Simulation summary

Ir5CoAl4, film, in (110) orientation,, approx. thickness 8 Å, Ni instead of the outermost Co by HISS → electron work function 4.99 eV
monoclinic Sc6O5 in C2/m, (010)-oriented surface, 14.1-Å-thick slab by mTASK → electron work function 2.24 eV
hexagonal ScRuIn in P-62m, (10-10)-oriented surface, 10.9-Å-thick slab by HSE06 → electron work function 4.17 eV
La3RuSn, film, in (010) orientation,, approximately 7 Å thick, indexed in the ordered unit cell, with Lu on the outermost La sites by LDA → electron work function 3.26 eV